TM gives the (0001) surface of Al3Cr [P63/mmc, No. 194] (film 4.5 angstroms in thickness) (remark: doubtful) a specific surface energy of 1.45 J m-2.
PET-OMat-S (machine-learned potential) predicts that the (110) surface of AgHfZr4 [P4/mmm, No. 123] (film 8.8 angstroms in thickness) has a specific surface energy of 1.46 J m-2.
HSE03 predicts that the (110) surface of RuTi3 [P4/mmm, No. 123] (film 8.6 angstroms in thickness) (remark: doubtful: it includes the strain energy of another functional's geometry) has a specific surface energy of 2.03 J m-2.
rVV10 gives the (010) surface of Ba2Li2S5Zr [C2/m, No. 12] (film 8.0 angstroms in thickness) (remark: doubtful: it includes the strain energy of another functional's geometry) a specific surface energy of 0.69 J m-2.